DFT results

Sr2Ge3 in P-1 was studied in r2SCAN, where its density equals 4.60 g/cm³, its cohesive energy equals 3.65 eV/atom and its states at Fermi level equals 0.328 per eV per atom. Within r²SCAN+U+rVV10, trigonal As2 Fe4 O9 in #150 is found to have a density of 4.64 g/cm³ and an energy above competing phases of 39 meV/atom. Within r²SCAN+U+rVV10, orthorhombic Fe1 O6 Sb2 Sc1 in #71 is found to have a density of 5.07 g/cm³ and an energy above competing phases of 209 meV/atom. Within r2SCAN, hexagonal O2 Sc1 Zn1 in #187 is found to have a density of 4.26 g/cm³, an energy above competing phases of 244 meV/atom and a cohesive energy of 5.37 eV/atom. monoclinic Be1 Si2 Y2 in #12 was studied in r2SCAN, where its density equals 4.24 g/cm³, its energy above competing phases equals 134 meV/atom, its cohesive energy equals 4.93 eV/atom and its states at Fermi level equals 0.44 per eV per atom. orthorhombic Ag1 As1 S1 in #62 was studied in r²SCAN+rVV10, where its density equals 5.18 g/cm³, its energy above competing phases equals 30 meV/atom and its cohesive energy equals 3.20 eV/atom. Sb4Te3 in R-3m was studied in r²SCAN+rVV10, where its density equals 6.41 g/cm³, its energy above competing phases equals 4 meV/atom, its cohesive energy equals 2.76 eV/atom and its states at Fermi level equals 0.04 per eV per atom. AlIrO3 in P21/c was studied in r2SCAN, where its density equals 9.01 g/cm³, its energy above competing phases equals 92 meV/atom, its cohesive energy equals 5.84 eV/atom and its states at Fermi level equals 0.26 per eV per atom. monoclinic Ag1 N1 O5 V1 in #14 was studied in r²SCAN+U+rVV10, where its density equals 3.90 g/cm³ and its energy above competing phases equals 61 meV/atom. monoclinic Co3 Ni1 Sn2 in #11 was studied in r2SCAN, where its density equals 9.43 g/cm³, its energy above competing phases equals 248 meV/atom, its cohesive energy equals 4.05 eV/atom and its states at Fermi level equals 0.47 per eV per atom. SbSiTe4 in P-1 was studied in r²SCAN+rVV10, where its density equals 5.47 g/cm³, its energy above competing phases equals 31 meV/atom, its cohesive energy equals 3.02 eV/atom and its states at Fermi level equals 0.06 per eV per atom. tetragonal Hg1 K2 Te2 in #122 was studied in r²SCAN+rVV10, where its density equals 4.89 g/cm³, its energy above competing phases equals -24 meV/atom and its cohesive energy equals 2.40 eV/atom. BaSrGa2Se5 in C2/c was studied in r2SCAN, where its density equals 4.37 g/cm³, its energy above competing phases equals 239 meV/atom and its cohesive energy equals 3.75 eV/atom. monoclinic S1 Sc2 Te2 in #15 was studied in r²SCAN+rVV10, where its density equals 4.69 g/cm³, its energy above competing phases equals 16 meV/atom and its cohesive energy equals 4.99 eV/atom. cubic dimanganese phosphide in #225 was studied in r2SCAN, where its density equals 5.43 g/cm³, its energy above competing phases equals 77 meV/atom, its cohesive energy equals 3.76 eV/atom and its states at Fermi level equals 0.36 per eV per atom. Measurements on Mn2P (Fe2P type, P-62m) find a density of 6.32 g/cm³. monoclinic Mo4 N5 Y1 in #13 was studied in r2SCAN, where its density equals 7.44 g/cm³, its energy above competing phases equals 45 meV/atom, its cohesive energy equals 5.87 eV/atom and its states at Fermi level equals 0.25 per eV per atom. orthorhombic Hf1 Sn3 Ta2 in #22 was studied in r2SCAN, where its density equals 11.81 g/cm³, its energy above competing phases equals -14 meV/atom, its cohesive energy equals 5.53 eV/atom and its states at Fermi level equals 0.18 per eV per atom. Within r2SCAN, rhombohedral Mn3 Ni1 Y2 in #166 is found to have a density of 5.99 g/cm³, an energy above competing phases of 59 meV/atom, a cohesive energy of 3.90 eV/atom and a states at Fermi level of 0.84 per eV per atom. orthorhombic Fe1 Hf1 Mn1 N3 in #36 was studied in r2SCAN, where its density equals 7.75 g/cm³, its energy above competing phases equals 35 meV/atom and its cohesive energy equals 5.69 eV/atom. WCuSi2 in P21/m was studied in r2SCAN, where its density equals 8.79 g/cm³, its energy above competing phases equals 309 meV/atom, its cohesive energy equals 5.22 eV/atom and its states at Fermi level equals 0.45 per eV per atom. Within r2SCAN, hexagonal Ge2 N4 Ti1 in #194 (no spin) is found to have a density of 5.13 g/cm³ and a cohesive energy of 5.05 eV/atom. Cu2CdMnIn2O6 in Pm was studied in r²SCAN+U, where its density equals 6.09 g/cm³ and its energy above competing phases equals 73 meV/atom. trigonal Ge2 In2 S3 in #156 was studied in r²SCAN+rVV10, where its density equals 4.73 g/cm³, its energy above competing phases equals 27 meV/atom, its cohesive energy equals 3.76 eV/atom and its states at Fermi level equals 0.01 per eV per atom. CsScGeS4 in I222 was studied in r²SCAN+rVV10, where its density equals 2.84 g/cm³, its energy above competing phases equals 113 meV/atom and its cohesive energy equals 4.33 eV/atom. cubic aluminum monophosphide was studied in r2SCAN, where its density equals 2.34 g/cm³, its energy above competing phases equals -587 meV/atom and its cohesive energy equals 4.23 eV/atom. Measurements on it find a density of 2.42 g/cm³ and a cohesive energy of 4.21 eV per atom (zincblende). Within r2SCAN, cubic Cu1 Ta3 in #223 is found to have a density of 15.19 g/cm³, a cohesive energy of 6.83 eV/atom and a states at Fermi level of 1.264 per eV per atom. Within r²SCAN+rVV10, triclinic O1 S1 Te1 in #2 is found to have a density of 4.32 g/cm³, an energy above competing phases of 85 meV/atom and a cohesive energy of 3.33 eV/atom. Within r2SCAN, tetragonal As2 La1 V1 in #129 is found to have a density of 6.54 g/cm³, a cohesive energy of 4.66 eV/atom and a states at Fermi level of 0.364 per eV per atom. Within r2SCAN, monoclinic Nd1 O6 Os1 Sr2 in #12 is found to have a density of 6.90 g/cm³ and an energy above competing phases of 10 meV/atom. Within r2SCAN, orthorhombic Li3 Nb1 O3 in #31 is found to have a density of 4.01 g/cm³, an energy above competing phases of 57 meV/atom and a cohesive energy of 5.10 eV/atom. rhombohedral Be2 Mn1 Nb1 in #166 was studied in r2SCAN, where its density equals 5.78 g/cm³, its energy above competing phases equals 88 meV/atom, its cohesive energy equals 4.41 eV/atom and its states at Fermi level equals 0.26 per eV per atom. Within r2SCAN, triclinic Ba1 Hf1 La3 O12 Sc1 Y2 in #2 is found to have a density of 6.51 g/cm³, an energy above competing phases of 30 meV/atom and a cohesive energy of 7.06 eV/atom.